Computed values

[r2SCAN+rVV10] RuMg2Cl6 (space group R-3): density = 3.18 g/cm³, energy relative to competing phases = 41 meV per atom, E_coh per atom = 3.69 eV atom⁻¹